Calculated properties

NaTl-type LiZn in Fd$\bar{3}$m; r²SCAN + Boltzmann transport (remark: this method missed its lab check); ρ$_{ph}$(295 K) 7.27 μΩ·cm; ρ$_{ph}$(373 K) 9.46 μΩ·cm; ρ$_{ph}$(673 K) 17.7 μΩ·cm
purple plague (AuAl$_2$) in Fm$\bar{3}$m; r²SCAN+SOC + Boltzmann transport (remark: the same calculation in r2SCAN missed its lab check); ρ$_{ph}$(295 K) 6.84 μΩ·cm; ρ$_{ph}$(373 K) 8.94 μΩ·cm; ρ$_{ph}$(673 K) 16.6 μΩ·cm
CaHg$_2$ in P6/mmm; PBEsol + Boltzmann transport with electron-phonon scattering (remark: the same calculation in r2SCAN missed its lab check); phonon-limited electrical resistivity along a at 295 K 32.6 μΩ·cm; phonon-limited electrical resistivity along c at 295 K 17.8 μΩ·cm; phonon-limited ρ (295 K, from direction-averaged σ) 25.5 μΩ·cm; electron mean free path at 295 K, ρλ/ρ$_{ph}$ 5.79 nm
AsCu$_2$ in P4/nmm; PBEsol + Boltzmann transport (remark: the same calculation in r2SCAN missed its lab check); phonon-limited electrical resistivity along a at 295 K 11.8 μΩ·cm; phonon-limited electrical resistivity along c at 295 K 15.2 μΩ·cm; direction-averaged phonon-limited resistivity at 295 K 12.7 μΩ·cm
NaCl-type hafnium carbide; r²SCAN + Boltzmann transport with electron-phonon scattering (remark: this method missed its lab check); ρ$_{ph}$(295 K) 12.9 μΩ·cm; electron mean free path at 295 K, ρλ/ρ$_{ph}$ 21.6 nm
CdHf in P4/nmm; RPBE + Boltzmann transport with electron-phonon scattering (remark: the same calculation in r2SCAN missed its lab check); phonon-limited electrical resistivity along a at 295 K 21.8 μΩ·cm; phonon-limited electrical resistivity along c at 295 K 30.5 μΩ·cm; phonon-limited ρ (295 K, from direction-averaged σ) 24.1 μΩ·cm; electron mean free path at 295 K, ρλ/ρ$_{ph}$ 6.39 nm
Li in Fm-3m; r²SCAN + Boltzmann transport with electron-phonon scattering; ρ$_{ph}$(295 K) 8.76 μΩ·cm; electron mean free path at 295 K, ρλ/ρ$_{ph}$ 11.0 nm
Ca$_2$GePd$_3$ in R$\bar{3}$m; PBEsol + Boltzmann transport (remark: the same calculation in r2SCAN missed its lab check); phonon-limited electrical resistivity along a at 295 K 17.7 μΩ·cm; phonon-limited electrical resistivity along c at 295 K 7.84 μΩ·cm; direction-averaged phonon-limited resistivity at 295 K 12.5 μΩ·cm
B2 ScRh in Pm-3m; RPBE + Boltzmann transport with electron-phonon scattering (remark: the same calculation in r2SCAN missed its lab check; may not be converged); ρ$_{ph}$(295 K) 3.71 μΩ·cm; electron mean free path at 295 K, ρλ/ρ$_{ph}$ 44.7 nm
Ga$_2$LiRh in Fm$\bar{3}$m; PBEsol + Boltzmann transport (remark: the same calculation in r2SCAN missed its lab check); ρ$_{ph}$(295 K) 16.1 μΩ·cm; ρ$_{ph}$(373 K) 20.5 μΩ·cm; ρ$_{ph}$(673 K) 37.4 μΩ·cm
hcp Ca in P63/mmc; PBEsol + Boltzmann transport with electron-phonon scattering; phonon-limited electrical resistivity along a at 295 K 8.99 μΩ·cm; phonon-limited electrical resistivity along c at 295 K 7.39 μΩ·cm; phonon-limited ρ (295 K, from direction-averaged σ) 8.38 μΩ·cm; electron mean free path at 295 K, ρλ/ρ$_{ph}$ 26.2 nm
Rh$_2$Si$_2$Y in I4/mmm; RPBE + Boltzmann transport (remark: the same calculation in r2SCAN missed its lab check); phonon-limited electrical resistivity along a at 295 K 27.5 μΩ·cm; phonon-limited electrical resistivity along c at 295 K 13.2 μΩ·cm; direction-averaged phonon-limited resistivity at 295 K 20.2 μΩ·cm
hcp Ru in P63/mmc; RPBE + Boltzmann transport with electron-phonon scattering; phonon-limited electrical resistivity along a at 295 K 7.65 μΩ·cm; phonon-limited electrical resistivity along c at 295 K 5.91 μΩ·cm; phonon-limited ρ (295 K, from direction-averaged σ) 6.96 μΩ·cm; electron mean free path at 295 K, ρλ/ρ$_{ph}$ 6.77 nm
MgSr in Pm$\bar{3}$m; PBEsol + Boltzmann transport with electron-phonon scattering (remark: the same calculation in r2SCAN missed its lab check); ρ$_{ph}$(295 K) 21.5 μΩ·cm; electron mean free path at 295 K, ρλ/ρ$_{ph}$ 7.40 nm
L21 AlCu$_2$Zr; r²SCAN+SOC + Boltzmann transport (remark: the same calculation in r2SCAN missed its lab check); ρ$_{ph}$(295 K) 17.0 μΩ·cm; ρ$_{ph}$(373 K) 21.7 μΩ·cm; ρ$_{ph}$(673 K) 39.4 μΩ·cm
hcp magnesium; r²SCAN + Boltzmann transport; phonon-limited electrical resistivity along a at 295 K 4.29 μΩ·cm; phonon-limited electrical resistivity along c at 295 K 3.62 μΩ·cm; direction-averaged phonon-limited resistivity at 295 K 4.04 μΩ·cm